Simulation summary

formula  space group  case  functional  remark  result  observed
Sn$_{2}$GeSiO$_{8}$(010)  Imm2  9.7 Å slab  MACE-MPA-0+D3(BJ) (machine-learned potential)  -  specific surface energy 1.22 J/m^2  -
YPdAuIn  F-43m  neutral Y-on-In antisite, 32-atom cell  HSE06 hybrid DFT  -  density of states within about 0.4 eV of the Fermi energy 0.396 states/eV per atom  -
Ba$_{2}$LiOsO$_{6}$  Fm$\bar{3}$m  neutral Li antisite on the Os site ($\mathrm{Li_{Os}}$), supercell size: 40 atoms  r2SCAN+rVV10  -  density of states within about 0.4 eV of the Fermi energy 0.452 states/eV per atom  -
stannite Cu2CdSiTe4  I-42m  Bi substituting for Cd, 1 in 4  r2SCAN meta-GGA  -  a-axis lattice constant 6.251 Å; c 11.71 Å; ⟨d⟩ from the doped site to its 4 NNs 3.028 Å; relative change in volume per atom 2.103 %  -
stishovite (SiO$_{2}$)  -  (101) surface plane, 9.0 Å slab  r2SCAN+D3(BJ)  -  ionization potential 7.27 eV  SiO2 (amorphous): ionisation energy 9.4 eV
CoIr5Cu2Al6  Pm  -  HSE06 hybrid DFT  doubtful: it includes the strain energy of another functional's geometry  E$_{f}$ -0.29 eV per atom  -
TaTiNb16  C2/m  -  PET-MAD-S 1.6 (machine-learned potential)  -  mean atomic volume 18.2 Å^3/atom  -
ordered GaP$_{0.125}$As$_{0.875}$  Cmm2  neutral As antisite on the Ga site ($\mathrm{As_{Ga}}$) (site 4 of 4), 32-atom simulation cell, with respect to the elemental phases  r2SCAN+SOC  doubtful: it includes the strain energy of another functional's geometry  energy of formation 2.51 eV  -
AuBiAs  P213  neutral Au-on-Bi antisite, 24-atom cell  r2SCAN meta-GGA  -  average displacement of first-nearest-neighbor atoms away from the defect site -0.078 Å; largest atomic shift in the host crystal 0.233 Å  -
TiW  Pmmn  neutral missing Ti atom ($\mathrm{V_{Ti}}$) (next to 8 Ti and 6 W), 32-atom supercell, Ti-rich conditions  HSE06 hybrid DFT  doubtful: it includes the strain energy of another functional's geometry  energy of formation 2.58 eV  -
La$_{2}$Ni$_{2}$SbP  P$\bar{6}$m2  Cu substituting for Ni ($\mathrm{Cu_{Ni}}$) (next to 3 Sb), 1 out of 8  WC  -  density of states within about 0.4 eV of the Fermi energy 0.646 states/eV per atom  -
La$_{6}$In$_{2}$CO  Fm$\bar{3}$m  Cl substituting for C ($\mathrm{Cl_{C}}$), 1 out of 4  GGA-PBEsol  doubtful  substitutional energy -2.43 eV  -